Y<sub>8</sub>CP<sub>3</sub>Se<sub>3</sub> in #166, substitutional Zr impurity at the Y site (Zr<sub>Y</sub>) (6-fold site), 1-in-16 replacement; OFR2; density of states N(E) averaged over approximately E<sub>F</sub> ± 0.4 eV: 0.485 states/eV per atom
Y<sub>2</sub>GeSb in #63; HSE06 hybrid DFT; calculated band gap E<sub>g</sub>: 0.00 eV